Computed values

Task: estimate the DFT-LDA result for Sn₄Cd₂Pb₂Te₃S₅ [Cm] (remark: doubtful: it includes the strain energy of another functional's geometry).
Answer: energy of mixing ΔE_mix (reference states: PbCdSn₂Te₄ and PbCdSn₂S₄, both in space group Imma) 26.67 meV/atom

Q: What does r2SCAN meta-GGA give for Pb2Cd2Sn4Te7S [Cm] (remark: doubtful: it includes the strain energy of another functional's geometry)?
A: The energy of mixing ΔE_mix (reference states: PbCdSn₂Te₄ and PbCdSn₂S₄, both in space group Imma) is 10.41 meV/atom.